Ta3Pt2 in No. 69 by DFT-PBEsol (remark: doubtful: it relaxed to a cell whose proportions differ from the given one's by over 8%) → volume 16.7 A^3/atom
CaHg3F8 in No. 221 by DFT (LDA) (remark: doubtful: it includes the strain energy of another functional's geometry) → energy of mixing ΔE_mix (reference states: CaF2 and HgF2, both in space group Fm-3m) 1.628 meV/atom
Cd3Hg2S4Te in No. 44, -1.5% biaxial strain parallel to (100) by HISS+SOC → computed band gap Eg 1.00 eV
Cu5PdSn2 in No. 139 by mBEEF → density of states within about 0.4 eV of the Fermi energy 0.308 states/eV per atom